{"compound": "orthorhombic Ca₂Cu₃P₄", "space_group": "Ibam, orthorhombic", "method": "r2SCAN", "ħω_p [eV]": 3.30, "Fermi velocity v_F (rms) [×10⁵ m/s]": 5.90, "interconnect figure of merit ρλ [×10⁻¹⁶ Ω m²]": 28.1, "minimum plasma frequency [eV]": 3.03, "ħω_p (max) [eV]": 3.74, "ρ_0λ along the best axis [×10⁻¹⁶ Ω m²]": 23.0}
{"compound": "orthorhombic Sc₂Zr₅Al", "space_group": "Amm2, orthorhombic", "method": "r2SCAN", "color coordinate L*": 80, "CIELAB a* (+ red, − green)": 0.00, "CIE 1976 b* coordinate": 1, "chroma (C*_ab)": 1}
{"compound": "tetragonal NbV₅Ir₂", "space_group": "P4̄m2, tetragonal", "method": "r2SCAN", "E_form [eV/atom]": -0.5}
{"compound": "monoclinic Cd₂Fe₃O₈", "space_group": "C2, monoclinic", "method": "r²SCAN+U", "mean Bader basin volume V_Bader of Cd [Å³]": 15.0, "mean Bader basin volume V_Bader of Fe [Å³]": 7.0, "mean Bader basin volume V_Bader of O [Å³]": 12.5}
{"compound": "inverse spinel CuFe2O4", "space_group": "Imma", "method": "r²SCAN+U", "single-crystal elastic constant C11 [GPa]": 322, "single-crystal elastic constant C12 [GPa]": 122, "single-crystal elastic constant C13 [GPa]": 140, "single-crystal elastic constant C22 [GPa]": 321, "single-crystal elastic constant C23 [GPa]": 136, "single-crystal elastic constant C33 [GPa]": 213}
{"compound": "RbCeBeSe3", "space_group": "P21/m", "method": "r²SCAN+rVV10", "CBM effective mass [m_0]": 28.00}
{"compound": "rhombohedral Mg₂Fe₃Sb", "space_group": "R3̄m, rhombohedral", "method": "r2SCAN", "mean Bader basin volume V_Bader of Mg [Å³]": 6.3, "mean Bader basin volume V_Bader of Fe [Å³]": 19.0, "mean Bader basin volume V_Bader of Sb [Å³]": 27.9}
{"compound": "MnCr2Se2S2", "space_group": "F-43m", "method": "r2SCAN", "density-of-states mass of conduction electrons [m_0]": 0.70, "CB effective density of states at room temperature [cm⁻³]": 1.5e+19, "energy distance to the next-lowest conduction band with the same spin orientation [eV]": 0.11, "energy distance to the bottom of the conduction band of opposite spin [eV]": 0.56, "hole effective mass m_h* [m_0]": 3.7, "m_dh* [m_0]": 6.4}
{"compound": "C5H13N3O4S", "space_group": "P-1", "method": "r²SCAN+rVV10", "mean Bader basin volume V_Bader of C [Å³]": 7.7, "mean Bader basin volume V_Bader of H [Å³]": 3.3, "mean Bader basin volume V_Bader of O [Å³]": 18.5, "mean Bader basin volume V_Bader of N [Å³]": 14.9, "mean Bader basin volume V_Bader of S [Å³]": 26.9}
{"compound": "cubic MgTiPtCu", "space_group": "F4̄3m, cubic", "method": "r2SCAN", "single-crystal elastic constant C11 [GPa]": 179, "single-crystal elastic constant C12 [GPa]": 126, "single-crystal elastic constant C44 [GPa]": 85.0}
{"compound": "rhombohedral Sr₃Pd₇Ag₂", "space_group": "R3̄m, rhombohedral", "method": "r2SCAN", "ħω_p [eV]": 3.06, "Fermi velocity v_F (rms) [×10⁵ m/s]": 4.48, "interconnect figure of merit ρλ [×10⁻¹⁶ Ω m²]": 25.2, "minimum plasma frequency [eV]": 2.58, "ħω_p (max) [eV]": 3.27, "ρ_0λ along the best axis [×10⁻¹⁶ Ω m²]": 22.2}
{"compound": "C12H18S6", "space_group": "R-3", "method": "r²SCAN+rVV10", "minimum C–H interatomic distance [Å]": 1.09, "minimum H–S interatomic distance [Å]": 1.36, "d_NN(C–C) [Å]": 1.40}
{"compound": "Sr2AuAs", "space_group": "Amm2", "method": "r²SCAN+rVV10", "electron occupation of the 5d subshell per gold atom": 9.8, "occupied Au 5d band centre relative to E_F [eV]": -4.20, "electron occupation of the 4s subshell per arsenic atom": 1.8, "occupied As 4s band centre relative to E_F [eV]": -9.77, "electron occupation of the 4p subshell per arsenic atom": 4.8, "occupied As 4p band centre relative to E_F [eV]": -1.39}
{"compound": "tetragonal Ca₄ZnIn₃", "space_group": "P4/mmm, tetragonal", "method": "r2SCAN", "mean net atomic charge of Ca from Bader analysis [e]": 1.30, "mean net atomic charge of Zn from Bader analysis [e]": -1.28, "mean net atomic charge of In from Bader analysis [e]": -1.31}
{"compound": "cubic Ba₂InZrO₆", "space_group": "Fm3̄m, cubic", "method": "r2SCAN", "color coordinate L*": 26, "CIELAB a* (+ red, − green)": 2, "CIE 1976 b* coordinate": -12, "chroma (C*_ab)": 12}
{"compound": "HfV6Ge6", "space_group": "P6/mmm", "method": "r2SCAN", "unscreened free-electron (Drude) plasma energy [eV]": 2.45, "lowest principal unscreened plasma frequency [eV]": 2.22, "lowest plasmon frequency [eV]": 19.55, "total solar absorptance of an opaque surface [%]": 46, "VLT (10 nm film) [%]": 25, "spectral width of the hyperbolic regime [eV]": 0.00}